Sr2N (space group R-3m), (11-20) surface, 9.5 Å film by LDA -> mean density of states in a window of roughly ±0.2 eV centred on E$_F$ 0.403 states/eV per atom
Hf2SSeTe2 (space group Pm), sheet, 2 layers by PBE+D3(BJ) -> mean density of states in a window of roughly ±0.2 eV centred on E$_F$ 0.185 states/eV per atom
Rh2NdSi2 (space group I4/mmm) by optB88-vdW -> mean density of states in a window of roughly ±0.2 eV centred on E$_F$ 0.475 states/eV per atom
Zr$_2$CN(11$\bar{2}$0) surface (space group R$\bar{3}$m, no. 166), 9.9 Å film by PBE -> mean density of states in a window of roughly ±0.2 eV centred on E$_F$ 0.410 states/eV per atom
NbV, (100) film, about 8 Å thick, with Ta for the outermost V by PBE (remark: doubtful) -> mean density of states in a window of roughly ±0.2 eV centred on E$_F$ 1.096 states/eV per atom
copper(110) surface (space group Fm$\bar{3}$m, no. 225), 5.1 Å film by PBEsol+D3(BJ) -> mean density of states in a window of roughly ±0.2 eV centred on E$_F$ 0.358 states/eV per atom
rock-salt InN (space group Fm-3m), (001) surface, 11.6 Å film by WC (remark: doubtful) -> mean density of states in a window of roughly ±0.2 eV centred on E$_F$ 0.073 states/eV per atom
Ba$_2$AlSb, (010) film, about 10 Å thick (on the ordered crystal's own axes) by PBE -> mean density of states in a window of roughly ±0.2 eV centred on E$_F$ 0.926 states/eV per atom
PdNiSi$_2$ (space group P2$_1$/m, no. 11) by PBE -> mean density of states in a window of roughly ±0.2 eV centred on E$_F$ 0.303 states/eV per atom
TiTaNb$_2$C$_4$(110) surface (space group P4mm, no. 99), 4.4 Å film by r2SCAN -> mean density of states in a window of roughly ±0.2 eV centred on E$_F$ 0.365 states/eV per atom
Hf$_2$TiC$_3$(010) surface (space group Immm, no. 71), 9.0 Å film by WC -> mean density of states in a window of roughly ±0.2 eV centred on E$_F$ 0.163 states/eV per atom
Nb2AsP (space group Imm2), (010) surface, 11.9 Å film by r2SCAN -> mean density of states in a window of roughly ±0.2 eV centred on E$_F$ 0.477 states/eV per atom
ordered Zr$_{0.5}$Ti$_{0.5}$SSe (space group Pm, no. 6), sheet, 2 layers by PBE+D3(BJ) (remark: doubtful) -> mean density of states in a window of roughly ±0.2 eV centred on E$_F$ 0.120 states/eV per atom
TiGeSi (space group F222), (110) surface, 4.3 Å film by PBE -> mean density of states in a window of roughly ±0.2 eV centred on E$_F$ 0.534 states/eV per atom
hcp iron(0001) surface (space group P6$_3$/mmc, no. 194), 15.4 Å film by PBEsol (remark: doubtful) -> mean density of states in a window of roughly ±0.2 eV centred on E$_F$ 1.438 states/eV per atom
Mg$_3$Sn, (0001) film, about 10 Å thick by LDA -> mean density of states in a window of roughly ±0.2 eV centred on E$_F$ 0.358 states/eV per atom
orthorhombic WVS3Te (space group No. 31), sheet, 1 layer thick by optB88-vdW -> mean density of states in a window of roughly ±0.2 eV centred on E$_F$ 0.570 states/eV per atom
WGe (space group P213) by PBEsol -> mean density of states in a window of roughly ±0.2 eV centred on E$_F$ 0.643 states/eV per atom
R8 germanium(11$\bar{2}$0) surface (space group R$\bar{3}$, no. 148), 17.5 Å film, hydrogen-capped by PBEsol (remark: doubtful) -> mean density of states in a window of roughly ±0.2 eV centred on E$_F$ 0.047 states/eV per atom
LiFe$_6$Ge$_4$(0001) surface (space group R$\bar{3}$m, no. 166), 12.8 Å film by PBEsol -> mean density of states in a window of roughly ±0.2 eV centred on E$_F$ 0.800 states/eV per atom, largest local magnetic moment (spin contribution) 2.010 μB
MgCuAs(001) surface (space group P4/nmm, no. 129), 12.5 Å film by PBEsol -> mean density of states in a window of roughly ±0.2 eV centred on E$_F$ 0.084 states/eV per atom
Ti$_4$CN (space group I$\bar{4}$m2, no. 119) by vdW-DF-cx -> mean density of states in a window of roughly ±0.2 eV centred on E$_F$ 0.513 states/eV per atom
C49 hafnium digermanide(010) surface, 7.4 Å film by PBE -> mean density of states in a window of roughly ±0.2 eV centred on E$_F$ 0.529 states/eV per atom
ordered InP$_{0.5}$As$_{0.5}$(11$\bar{2}$0) surface (space group R$\bar{3}$m, no. 166), 5.9 Å film by PBEsol -> mean density of states in a window of roughly ±0.2 eV centred on E$_F$ 0.771 states/eV per atom